Computed values

* wurtzite AlN (P63mc), Os on Al's site, charge +3, spin 1, about C3v symmetry, nucleus: Os with 4 N at 1.86 to 1.90 Å, part of the defect and with the most spin: DD-PBE0 on HSE06 geometries (remark: transition-metal guests' couplings missed their lab check; the orbital term is left out, and may be large; the isotropic part lacks core polarization) axial ¹⁸⁹Os hyperfine coupling b (A∥ = a + 2b) 15.0 MHz